Computed values

compound & system & functional & remark & result \\
\hline
thermally activated (plasma-free) ALD of WSi₂ on tetragonal WSi₂(112) with Si termination, half-cycles in the order WCl₆, SiH₂Cl₂ & doses: 10 Pa for 2 s then 100 Pa for 10 s, with 5 s purges & a mean-field microkinetic model on r2SCAN+rVV10//rev-vdW-DF2 (worse than guessing on published processes) & this model missed its lab check; some by-products' volatility is assumed; saturation is unsure, as dense layers rebuild the surface; no growth of WSi2, with solid WCl2 favoured; that may be false, as this functional puts deposition too far uphill & net areal density of Si atoms added per cycle at 200 °C 0.00 atoms/nm²; net areal density of W atoms added per cycle at 200 °C 0.00 atoms/nm² \\
Ta(N(CH₃)₂)5/SiCl₄/H₂ thermal ALD of TaSi₂ on Si-terminated TaSi₂(10-12) & doses: 10 Pa for 2 s then 100 Pa for 10 s then 100 Pa for 10 s, with 5 s purges & a mean-field microkinetic model on r2SCAN+rVV10//rev-vdW-DF2 (worse than guessing on published processes) & this model missed its lab check; the model has no sink for the precursor's carbon, so any that stays limits growth; saturation is unsure, as dense layers rebuild the surface; no growth of TaSi2, with solid Si3N4 favoured; that may be false, as this functional puts deposition too far uphill; not yet steady & net areal density of Si atoms added per cycle at 100 °C 0.00 atoms/nm²; net areal density of Ta atoms added per cycle at 100 °C 0.00 atoms/nm²; net areal density of Si atoms added per cycle at 200 °C 0.00 atoms/nm²; net areal density of Ta atoms added per cycle at 200 °C 0.00 atoms/nm² \\
thermal ALD of TiSi2 on Si-terminated C54-TiSi2(111) from Ti(N(CH3)2)3Cp, then SiH2Cl2 & doses: 10 Pa for 2 s then 100 Pa for 10 s, with 5 s purges & a mean-field microkinetic model on optB88-vdW//rev-vdW-DF2 (worse than guessing on published processes) & this model missed its lab check; the model has no sink for the precursor's carbon, so any that stays limits growth; saturation is unsure, as dense layers rebuild the surface; no growth of TiSi2, with solid SiC favoured; that may be false, as this functional puts deposition too far uphill & net areal density of Si atoms added per cycle at 100 °C 0.00 atoms/nm²; net areal density of Ti atoms added per cycle at 100 °C 0.00 atoms/nm²; net areal density of Si atoms added per cycle at 200 °C 0.00 atoms/nm²; net areal density of Ti atoms added per cycle at 200 °C 0.00 atoms/nm²; net areal density of Si atoms added per cycle at 300 °C 0.00 atoms/nm²; net areal density of Ti atoms added per cycle at 300 °C 0.00 atoms/nm² \\